Computed values

Calculations on a neutral V_Pt center in SrPtH4 (No. 71) (36-atom cell, from the pure elements) with AM05 (remark: doubtful: it includes the strain energy of another functional's geometry) yield an energy of formation of 3.1 eV.
Calculations on LaSc2O4 (No. 141) with r²SCAN yield a density of electronic states g(E) within roughly 0.4 eV on either side of the Fermi level of 0.409 states/eV per atom.
Calculations on Mo3VS6Se2 (Pm) with TPSS yield a density of electronic states g(E) within roughly 0.4 eV on either side of the Fermi level of 0.323 states/eV per atom.
Calculations on the (010) surface of TiPd (P21/m) (9.0 Å film) with PBEsol yield a vacuum work function of 4.3 eV.
With optB88-vdW, we obtain for a neutral Zn_i center in ZnCr2Te4 (No. 227) (28-atom cell, from the pure elements) (remark: doubtful: it includes the strain energy of another functional's geometry) an energy of formation of 1.5 eV.
With HSE06, we obtain for BaCoGa6 (No. 123) an E_form of -0.3 eV atom⁻¹.
Calculations on a Pb_Cd center (site 1 of 3) in ordered CdS0.75Se0.25 (No. 31) (1 in 16) with r²SCAN yield an energy of substitution of 0.9 eV.
With PBEsol, we obtain for a Cr_Nb center in NbW7 (No. 123) (1 in 4) a density of electronic states g(E) within roughly 0.4 eV on either side of the Fermi level of 0.453 states/eV per atom.
Calculations on a neutral V_N center (site 3 of 8) in InGaAl2N4 (No. 6) (32-atom cell) with PBEsol yield a calculated widest band gap in the vicinity of the Fermi level of 1.788 eV and a calculated energy separation between the highest filled and lowest empty states of 0.000 eV.
Calculations on a (100)-oriented ScTiN surface (No. 62) (10.6 Å film) with optB86b-vdW (remark: doubtful: the cells may differ in a second way, such as a distortion that only some of them made, so their differences needn't come from the stated change) yield a vacuum work function of 3.5 eV.
Calculations on a (100)-oriented film of SrTiN2 (about 10 Å thick, with Zr for the outermost Ti) with r²SCAN yield an EA of 1.5 eV.
Calculations on a neutral Si_i center in Sn4Ge3Si5 (No. 6) (24-atom cell) with r²SCAN yield a largest displacement magnitude among host-lattice atoms of 1.337 Å.
With PBEsol, we obtain for a neutral Ga vacancy (site 1 of 2) in In4Ga3AlP8 (Cm) (32-atom cell, from the pure elements) (remark: doubtful) an energy of formation of 4.1 eV.
Calculations on the (10-10) surface of BaRhPt2Ga4 (R-3m) (4.9 Å film) with PBEsol yield a density of electronic states g(E) within roughly 0.2 eV on either side of the Fermi level of 0.480 states/eV per atom.
With LDA, we obtain for Ni3GaC (No. 166) a density of electronic states g(E) within roughly 0.4 eV on either side of the Fermi level of 0.528 states/eV per atom.
With LDA, we obtain for a (10-10)-oriented Cs2ScCoBr6 surface (No. 164) (19.7 Å film) an EA of 2.7 eV.
Calculations on a (101)-oriented film of TaAl6 (about 8 Å thick ({771} on the underlying cubic axes)) with PBEsol yield a density of electronic states g(E) within roughly 0.2 eV on either side of the Fermi level of 0.586 states/eV per atom.
Calculations on ordered Ta0.75Nb0.25S2 (No. 160) with r2SCAN+rVV10 (remark: doubtful: the cells may differ in a second way, such as a distortion that only some of them made, so their differences needn't come from the stated change) yield a density of electronic states g(E) within roughly 0.4 eV on either side of the Fermi level of 0.573 states/eV per atom.
Calculations on a neutral V_Al center (site 1 of 2) in In5GaAl2As8 (No. 6) (32-atom cell) with HSE06 (remark: doubtful: the moment doesn't fit the electron count, so bands are partly filled on this k-mesh) yield a calculated energy separation between the highest filled and lowest empty states of 0.000 eV, a net magnetic moment of the simulation cell (spin only) of 1.75 μ_B and a largest atomic spin magnetic moment of 0.266 μ_B.
With HISS, we obtain for a (110)-oriented HgZnSSe surface (No. 17) (12.2 Å film) an ionisation energy of 6.5 eV.
Calculations on a neutral H_i center in TaMoS2Te2 (No. 6) (24-atom cell) with HSE06 (remark: doubtful: the average over energy may be far from the value at the Fermi level itself, and can even change the other way) yield a density of electronic states g(E) within roughly 0.4 eV on either side of the Fermi level of 0.357 states/eV per atom.
With GW (G0W0@r2SCAN), we obtain for MgIn2GeO6 (No. 146) a calculated widest band gap in the vicinity of the Fermi level of 3.679 eV and a calculated energy separation between the highest filled and lowest empty states of 3.679 eV.
Calculations on ordered Cr3Sn0.25Si0.75 (No. 202) with r²SCAN yield an E_form of 0.0 eV atom⁻¹.
Calculations on MgTiCu4 (F-43m) with MS2 yield a density of electronic states g(E) within roughly 0.4 eV on either side of the Fermi level of 0.639 states/eV per atom.